DFT results

1. FeMnNi<sub>2</sub> (I-4m2): MACE-MPA-0 (machine-learned potential) (remark: not the ground state) elastic modulus C<sub>44</sub> 115.5 GPa, Poisson's ratio (Voigt–Reuss–Hill average) 0.270, polycrystalline longitudinal elastic wave velocity v<sub>l</sub> 5.807 km/s, v<sub>t</sub> (polycrystal) 3.260 km/s, θ<sub>D</sub> from elastic constants 476.5 K
2. chalcopyrite cadmium germanium diarsenide: SevenNet-0 (machine-learned potential) elastic modulus C<sub>44</sub> 14.87 GPa, Poisson's ratio (Voigt–Reuss–Hill average) 0.385, polycrystalline longitudinal elastic wave velocity v<sub>l</sub> 3.511 km/s, v<sub>t</sub> (polycrystal) 1.518 km/s, θ<sub>D</sub> from elastic constants 171.4 K [measured: C44 43.2 GPa (single crystal), Poisson's ratio 0.32, longitudinal speed of sound 3.78 km/s, Debye temperature 257 K (chalcopyrite, 4.2 K, from elastic constants)]
3. Hg<sub>3</sub>SeTe<sub>4</sub>Zn<sub>2</sub> (R3m): MACE-MPA-0 (machine-learned potential) elastic modulus C<sub>44</sub> 13.60 GPa
4. Co<sub>2</sub>Fe<sub>3</sub>Ni (P4/mmm): EAM (force field) elastic modulus C<sub>44</sub> 120.2 GPa
5. Sn2CdZnO4 (P4/mmm): MACE-MPA-0 (machine-learned potential) elastic modulus C<sub>44</sub> 17.24 GPa, highest zone-center phonon frequency of the computed cell 227.4 cm^-1
6. YScInN3 (P3m1): PET-OMAD-S (machine-learned potential) elastic modulus C<sub>44</sub> 80.12 GPa
7. N<sub>2</sub>TaV (P-6): PET-OMat-S (machine-learned potential) elastic modulus C<sub>44</sub> 175.4 GPa
8. Co<sub>2</sub>FeNi (P4/mmm): EAM (force field) elastic modulus C<sub>44</sub> 104.9 GPa